First-principles data

PBE run on Ga2InAsSb2 (space group P3m1) finished: mean density of states in a window of roughly ±0.4 eV centred on E_F = 0.091 states/eV per atom
LAK run on SnSrP (space group P4/nmm), Sb dopant on a Sn site, 12.5% Sb doping finished: mean density of states in a window of roughly ±0.4 eV centred on E_F = 0.239 states/eV per atom
PBEsol run on AgInSe2 (space group P4/nmm), neutral Ag vacancy, 32-atom cell finished: mean density of states in a window of roughly ±0.4 eV centred on E_F = 0.329 states/eV per atom
PBE+D3(BJ) run on HfWS4 (space group P-6m2), P dopant on a S site (next to 3 Hf), 6.25% P doping (remark: doubtful) finished: mean density of states in a window of roughly ±0.4 eV centred on E_F = 0.218 states/eV per atom
PBE run on VNbSe5 (space group P2/m) finished: mean density of states in a window of roughly ±0.4 eV centred on E_F = 0.532 states/eV per atom
LDA run on Al3NiPd (space group P3m1) finished: mean density of states in a window of roughly ±0.4 eV centred on E_F = 0.259 states/eV per atom
PBEsol run on Ni4MoTi (space group F-43m), neutral Ti vacancy, periodic cell with 24 atoms finished: mean density of states in a window of roughly ±0.4 eV centred on E_F = 1.452 states/eV per atom, near-E_F spin polarization = 0.52 %, total magnetic moment per cell = 3.597 μ_B, largest single-site spin moment (m_max) = 0.229 μ_B
LDA run on Sn2Hf2Te3SSe4, two-dimensional structure finished: mean density of states in a window of roughly ±0.4 eV centred on E_F = 0.315 states/eV per atom